SnPbHf2O6 (Amm2) (+2% biaxial strain in the (010) plane, other dimensions held) was studied in GGA-PBE, where its electron band mass equals 0.37 m₀.
Within HSE06@PBE, LaYNb2O8 (C2) is found to have a computed minimum vertical band gap of 5.729 eV.
MnZnF4 (I41/a) was studied in GGA-PBE (remark: not the ground state; doubtful), where its hole eff. mass (directional harmonic avg.) equals 5.359 m₀.
orthorhombic ordered W$_{0.5}$Mo$_{0.5}$O$_{3}$ (Pmm2) was studied in GGA-PBEsol, where its average volume per atom equals 14 Å^3/atom.
Within LAK, Pb3Ti2SnO9 (Pm) is found to have an electron band mass of 1.54 m₀.
Within SevenNet-0 (machine-learned potential), orthorhombic Co3 Mn2 Pt1 (Cmmm) (remark: without LO-TO splitting) is found to have a highest optical phonon frequency at Γ of 247 cm-1.
Within PET-OMat-S (machine-learned potential), orthorhombic C1 Cr1 N2 W2 (Amm2) is found to have a bulk elastic modulus of 360 GPa.
Within r2SCAN+D3(BJ), PtSeTe (P-3m1) (P-3m1 order with 50% unlike pairs) is found to have a density of states N(E) averaged over approximately E$_{F}$ ± 0.4 eV of 0.329 states/eV per atom.
monoclinic Mn1 O3 Sb1 (C2/c) ((100)-layered antiferromagnetic order) was studied in PBEsol+U, where its average volume per atom equals 12 Å^3/atom.
hexagonal B5 In1 N6 (P$\bar{6}$2m) was studied in LDA, where its electron band mass equals 0.94 m₀.
orthorhombic Ag1 B1 F4 (Cmcm) was studied in GGA-PBEsol, where its ρ equals 3.991 g cm⁻³, its mean nearest-neighbor separation equals 1.589 Å, its cell parameter a equals 7.033 Å, its b-axis length equals 6.359 Å, its cell length c equals 7.244 Å and its mean bond length between the Ag site and its 8 nearest neighbours equals 2.560 Å.
monoclinic ordered Mg$_{0.5}$Zn$_{0.5}$SiN$_{2}$ (P2$_{1}$) was studied in GGA-PBEsol, where its computed minimum vertical band gap equals 3.996 eV.